r2SCAN + SOC run on Cu2TiSe3 (space group P21/m) finished: valence-band spin-splitting energy = 0.00 meV, linear spin-splitting coefficient for holes = 0.00 eV Å, CB spin splitting = 0.00 meV, conduction band spin splitting parameter αc = 0.00 eV Å
r2SCAN + SOC run on monoclinic PbBiO2(NO3) (space group Cm) finished: valence-band spin-splitting energy = 0.00 meV, CB spin splitting = 15 meV, conduction band spin splitting parameter αc = 0.13 eV Å
r2SCAN + SOC run on monoclinic SrAgScSe3 (space group P21/m) finished: valence-band spin-splitting energy = 0.00 meV, linear spin-splitting coefficient for holes = 0.00 eV Å, CB spin splitting = 0.00 meV, conduction band spin splitting parameter αc = 0.00 eV Å
r2SCAN + SOC run on LaBr3 (space group Cmcm) finished: valence-band spin-splitting energy = 0.00 meV, linear spin-splitting coefficient for holes = 0.00 eV Å, CB spin splitting = 0.00 meV, conduction band spin splitting parameter αc = 0.00 eV Å
r2SCAN + SOC run on orthorhombic TlCdI3 (space group Pnma) finished: valence-band spin-splitting energy = 0.00 meV, linear spin-splitting coefficient for holes = 0.00 eV Å, CB spin splitting = 0.00 meV, conduction band spin splitting parameter αc = 0.00 eV Å
r2SCAN + SOC run on C6H6CuIN2O (space group P21/c) finished: valence-band spin-splitting energy = 0.00 meV, linear spin-splitting coefficient for holes = 0.00 eV Å, CB spin splitting = 0.00 meV, conduction band spin splitting parameter αc = 0.00 eV Å
r2SCAN + SOC run on Cs2AcBiSe4 (space group P2/m) finished: valence-band spin-splitting energy = 0.00 meV, linear spin-splitting coefficient for holes = 0.00 eV Å, CB spin splitting = 0.00 meV, conduction band spin splitting parameter αc = 0.00 eV Å
r2SCAN + SOC run on tetragonal K3TlI4 (space group I4/mmm) finished: valence-band spin-splitting energy = 0.00 meV, linear spin-splitting coefficient for holes = 0.00 eV Å, CB spin splitting = 0.00 meV, conduction band spin splitting parameter αc = 0.00 eV Å
r2SCAN + SOC run on rhombohedral LiBiSeS (space group R3m) finished: valence-band spin-splitting energy = 31 meV, linear spin-splitting coefficient for holes = 0.29 eV Å, CB spin splitting = 0.00 meV, conduction band spin splitting parameter αc = 0.08 eV Å
r2SCAN + SOC run on Cs4RbNaAs2 (space group P-6m2) finished: valence-band spin-splitting energy = 74 meV, CB spin splitting = 0.00 meV
r2SCAN + SOC run on monoclinic HfZrIr2Sb2 (space group Pm) finished: valence-band spin-splitting energy = 8 meV, CB spin splitting = 0.00 meV
r2SCAN + SOC run on triclinic Nb2O5 (space group P-1) finished: valence-band spin-splitting energy = 0.00 meV, linear spin-splitting coefficient for holes = 0.00 eV Å, CB spin splitting = 0.00 meV, conduction band spin splitting parameter αc = 0.00 eV Å